DFT results

## CeHBrCl in P-6m2
r²SCAN+rVV10 results
calculated VBM–CBM gap: 0.80 eV

## Nb(O2)F5 in Imm2
HSE results
calculated VBM–CBM gap: 4.30 eV

## Rb2Na3CuAs2 in P63/mmc
r²SCAN+rVV10 results
calculated VBM–CBM gap: 0.52 eV

## CsPaP2 in R-3m
HSE results
calculated VBM–CBM gap: 1.98 eV